Simulation summary

* fluorinated monoclinic HfO2(001), with 7.6 bridging F per nm², surface Hf atom (bonded to 4 O and 2 F, and to Cl of the adsorbate; 1.1 Å below the adsorbate-free surface's top heavy atom) beside intact adsorbed TiCl4, coverage 0.95 per nm²: r2SCAN+rVV10 (remark: one of several forms of this termination; the surface is metastable, as it has a lower form) smallest bonded Hf–O distance 2.01 Å, Hf-O bond length (max) 2.24 Å, smallest bonded Hf–F distance 2.08 Å, Hf-F bond length (max) 2.12 Å, bond length between surface Hf and adsorbate Cl 2.60 Å